Simulation summary

With transition-state theory on PBEsol, we obtain for a single Ru adatom on Ta(110) with Cr in a quarter of its top layer (remark: not checked against measurements; the added element's arrangement is assumed; the prefactor is assumed, and may be tenfold off) a rate per path of exchange with a surface atom (25 °C) of 51 s⁻¹, a rate per path of exchange with a surface atom (100 °C) of 6900 s⁻¹, a rate per path of exchange with a surface atom (250 °C) of 1.8e+06 s⁻¹ and a rate per path of exchange with a surface atom (400 °C) of 4e+07 s⁻¹.
Calculations on a single W adatom on Ru(0001) with Si in a quarter of its top layer with transition-state theory on RPBE with PBEsol's prefactor (remark: not checked against measurements; the added element's arrangement is assumed; the prefactor is assumed, and may be tenfold off) yield a rate per path of exchange with a surface atom (25 °C) of 1100 s⁻¹, a rate per path of exchange with a surface atom (100 °C) of 82000 s⁻¹, a rate per path of exchange with a surface atom (250 °C) of 1.1e+07 s⁻¹ and a rate per path of exchange with a surface atom (400 °C) of 1.8e+08 s⁻¹.
Calculations on a single Mo adatom on W(110) with Co in a quarter of its top layer with transition-state theory on PBEsol (remark: not checked against measurements; the added element's arrangement is assumed; the prefactor is assumed, and may be tenfold off) yield a rate per path of exchange with a surface atom (25 °C) of 4.1e-13 s⁻¹, a rate per path of exchange with a surface atom (100 °C) of 4.1e-08 s⁻¹, a rate per path of exchange with a surface atom (250 °C) of 0.021 s⁻¹ and a rate per path of exchange with a surface atom (400 °C) of 30 s⁻¹.
With transition-state theory on PBEsol, we obtain for an adsorbed Ru monomer on a pseudomorphic Cu double layer on Rh(111) (remark: not checked against measurements; the added element's arrangement is assumed; the prefactor is assumed, and may be tenfold off) a rate per path of exchange with a surface atom (25 °C) of 7.4e+08 s⁻¹, a rate per path of exchange with a surface atom (100 °C) of 5.7e+09 s⁻¹, a rate per path of exchange with a surface atom (250 °C) of 6.3e+10 s⁻¹ and a rate per path of exchange with a surface atom (400 °C) of 2.6e+11 s⁻¹.
With transition-state theory on RPBE with r2SCAN+rVV10's prefactor, we obtain for an individual Ir adatom on Cu(100) at +3% (tensile) in-plane biaxial strain (remark: not checked against measurements; the prefactor is assumed, and may be tenfold off) a rate per path of exchange with a surface atom (25 °C) of 7.4e+06 s⁻¹, a rate per path of exchange with a surface atom (100 °C) of 9.9e+07 s⁻¹, a rate per path of exchange with a surface atom (250 °C) of 1.9e+09 s⁻¹ and a rate per path of exchange with a surface atom (400 °C) of 9.8e+09 s⁻¹.
Calculations on a single Mo adatom on Co(0001) with Sn in a quarter of its top layer with transition-state theory on r2SCAN+rVV10 with RPBE's prefactor (remark: not checked against measurements; the adatom is metastable, as it's lower once it enters or rearranges the surface; the program warned about an electronic state; the added element's arrangement is assumed; the prefactor is assumed, and may be tenfold off) yield a rate per path of exchange with a surface atom (25 °C) of 8.5e-13 s⁻¹, a rate per path of exchange with a surface atom (100 °C) of 6.8e-08 s⁻¹, a rate per path of exchange with a surface atom (250 °C) of 0.027 s⁻¹ and a rate per path of exchange with a surface atom (400 °C) of 34 s⁻¹.
With transition-state theory on RPBE, we obtain for a single Mo adatom on the Mo_0.75Sb_0.25 surface alloy on Mo(110) (alloyed in the top layer only) (remark: not checked against measurements; the added element's arrangement is assumed; the prefactor is assumed, and may be tenfold off) a rate per path of exchange with a surface atom (25 °C) of 4.5e+07 s⁻¹, a rate per path of exchange with a surface atom (100 °C) of 6.1e+08 s⁻¹, a rate per path of exchange with a surface atom (250 °C) of 1.3e+10 s⁻¹ and a rate per path of exchange with a surface atom (400 °C) of 7.4e+10 s⁻¹.
Calculations on a single Ir adatom on Ir(111) with Mg in a quarter of its top layer with transition-state theory on PBEsol with r2SCAN+rVV10's prefactor (remark: not checked against measurements; the added element's arrangement is assumed; the prefactor is assumed, and may be tenfold off) yield a rate per path of exchange with a surface atom (25 °C) of 2.3e-08 s⁻¹, a rate per path of exchange with a surface atom (100 °C) of 0.00024 s⁻¹, a rate per path of exchange with a surface atom (250 °C) of 9.3 s⁻¹ and a rate per path of exchange with a surface atom (400 °C) of 3200 s⁻¹.
Calculations on an individual Cu atom on the (110) surface of Al with transition-state theory on r2SCAN+rVV10 (remark: this method missed its lab check on barriers; the adatom is metastable, as it's lower once it enters or rearranges the surface; the prefactor is assumed, and may be tenfold off) yield a rate per path of exchange with a surface atom (25 °C) of 16000 s⁻¹, a rate per path of exchange with a surface atom (100 °C) of 760000 s⁻¹, a rate per path of exchange with a surface atom (250 °C) of 6.3e+07 s⁻¹ and a rate per path of exchange with a surface atom (400 °C) of 7.2e+08 s⁻¹.
With transition-state theory on r2SCAN+rVV10, we obtain for a single Al adatom on Au(111) (remark: this method missed its lab check on barriers; the prefactor is assumed, and may be tenfold off) a rate per path of exchange with a surface atom (25 °C) of 1.7e+09 s⁻¹, a rate per path of exchange with a surface atom (100 °C) of 8e+09 s⁻¹, a rate per path of exchange with a surface atom (250 °C) of 4.7e+10 s⁻¹ and a rate per path of exchange with a surface atom (400 °C) of 1.3e+11 s⁻¹.
With transition-state theory on PBEsol with r2SCAN+rVV10's prefactor, we obtain for a single Ru adatom on Ag(110) (remark: the same calculation in r2SCAN+rVV10 missed its lab check on barriers; the adatom is metastable, as it's lower once it enters or rearranges the surface; the prefactor is assumed, and may be tenfold off) a rate per path of exchange with a surface atom (25 °C) of 6.1e+06 s⁻¹, a rate per path of exchange with a surface atom (100 °C) of 8.1e+07 s⁻¹, a rate per path of exchange with a surface atom (250 °C) of 1.5e+09 s⁻¹ and a rate per path of exchange with a surface atom (400 °C) of 7.9e+09 s⁻¹.
With transition-state theory on PBEsol with r2SCAN+rVV10's prefactor, we obtain for a single Ru adatom on Pt(100) (remark: the same calculation in r2SCAN+rVV10 missed its lab check on barriers; the prefactor is assumed, and may be tenfold off) a rate per path of exchange with a surface atom (25 °C) of 2.5e+07 s⁻¹, a rate per path of exchange with a surface atom (100 °C) of 2.6e+08 s⁻¹, a rate per path of exchange with a surface atom (250 °C) of 3.9e+09 s⁻¹ and a rate per path of exchange with a surface atom (400 °C) of 1.7e+10 s⁻¹.